DFT results

tetragonal ordered Mo0.5W0.5FeGa2Ge2 in I-42m, #121; AM05 (remark: doubtful: it includes the strain energy of another functional's geometry); energy of mixing from MoFeGa2Ge2 and WFeGa2Ge2 in the P-4m2 structure -1.022 meV/atom